First-principles data

Within harmonic transition-state theory on RPBE//rev-vdW-DF2, the reaction Ti(C6H6)2* → Ti(cyclo[CCHCHCHCHCH])(C6H6)* + H* on Si-terminated C49-TiSi2(021) (axes a < c < b) (remark: the reactant is unbound in this method, so this means little) is found to have a log10 of the forward rate constant in s⁻¹ at 200 °C of 1.1, a log10 of the forward rate constant in s⁻¹ at 300 °C of 3.0 and a log10 of the forward rate constant in s⁻¹ at 400 °C of 4.3.